- Pca2₁ HfO₂ with an uncompensated oxygen-vacancy concentration of 3.12% of the O sublattice, film orientation: (001), biaxial strain: -2%, cell: Hf₃₂O₆₂: r2SCAN+rVV10 mean Born charge of hafnium 5.14 e, mean Born charge of oxygen -2.65 e
- monoclinic (P21/c) HfO2, clamped to the polar phase's (111) plane at -1% biaxial strain, in its own lowest orientation: r2SCAN+rVV10 (remark: the monoclinic phase is strongly distorted) mean Born charge of hafnium 5.18 e, mean Born charge of oxygen -2.59 e
- monoclinic (P21/c) Hf0.5Zr0.5O2, clamped to the polar phase's (001) plane at 0% biaxial strain, in its own lowest orientation, one quasi-random Hf16Zr16O64 cell: r2SCAN+rVV10 mean Born charge of hafnium 5.18 e, mean Born charge of zirconium 5.26 e, mean Born charge of oxygen -2.61 e
- Pca2₁ Hf₀.₅Zr₀.₅O₂ with an uncompensated oxygen-vacancy concentration of 3.12% of the O sublattice, (001) film, 0% biaxial strain, one Hf₁₆Zr₁₆O₆₂ SQS: r2SCAN+rVV10 mean Born charge of hafnium 5.29 e, mean Born charge of zirconium 5.12 e, mean Born charge of oxygen -2.69 e
- Pca2₁ HfO₂ with an uncompensated oxygen-vacancy concentration of 1.56% of the O sublattice, film orientation: (001), biaxial strain: 0%, cell: Hf₃₂O₆₃: r2SCAN+rVV10 mean Born charge of hafnium 5.17 e, mean Born charge of oxygen -2.63 e